Calculations on Mg2Hf(CN2)N2 in P-3m1 with DFT-HSE06 yield a theoretical direct band gap of 3.67 eV.
Calculations on beta-BiTaO$_4$ with r2SCAN+rVV10 yield a net magnetization of 0.00 μB per atom.
With DFT-r2SCAN, we obtain for a (012)-oriented orthorhombic Tb$_3$Au$_5$Zn$_6$ surface in Immm, #71 a WF of 3.87 eV.
With derived from AMSET without the carriers' screening of phonons (r2SCAN's bands fitted to HSE06's, with spin-orbit coupling), and from the phonons' Boltzmann equation (r2SCAN+rVV10), we obtain for monoclinic Te$_7$S$_2$ in C2, #5 (temperature: 300) a ZT at optimal n-type doping (T = 300 K, calculated κ$_L$) of 0.32.
With DFT-HSE06, we obtain for monoclinic SrCaAl$_2$Nb$_2$O$_{10}$ in Pc, #7 a theoretical band-gap energy (incl. SOC) of 4.87 eV.
Calculations on a (100)-oriented orthorhombic NdLuSc$_2$O$_6$ surface in Pmc2$_1$, #26 with DFT-r2SCAN yield a surface formation energy of 1.34 J/m².
Calculations on cubic Sc$_3$O$_4$ in Fd$\bar{3}$m, #227 with DFT-PBEsol yield a mass density of 3.87 g/cm³, an E$_{compound}$ − E$_{competing}$ phases of 88 meV per atom and a DOS at the Fermi level of 0.60 per eV per atom.
Calculations on a (01$\bar{1}$2)-oriented rhombohedral Zr$_6$Ti$_2$Re surface in R$\bar{3}$, #148 with DFT-r2SCAN yield a surface formation energy of 1.81 J/m².
Calculations on monoclinic RuVO$_4$ in Pc, #7 (double counting: fixed, bands: r2scan, kelvin: 600) with r2SCAN+DMFT at 600 K with a fixed double counting (remark: with mostly assumed scattering) yield a paramagnetic-state electron thermal conductivity at 600 K from dynamical mean-field theory of 4.0 W/(m K).
Calculations on Tl2Pb2O3 in C2/c with HSE06 with spin-orbit coupling yield a difference between the direct and fundamental band gaps (HSE06+SOC) of 0.23 eV and a SOC-induced band gap narrowing (HSE06) of 0.06 eV.
Calculations on a (110)-oriented tetragonal GeS$_2$ surface in I$\bar{4}$2d, #122 with r2SCAN+rVV10 yield a surface formation energy of 0.60 J/m².
With DFT-r2SCAN, we obtain for rhombohedral MgZr$_2$Te$_3$ in R$\bar{3}$m, #166 a mass density of 6.54 g/cm³, an E$_{compound}$ − E$_{competing}$ phases of 224 meV per atom, a cohesion energy of 4.14 eV per atom and a DOS at the Fermi level of 0.13 per eV per atom.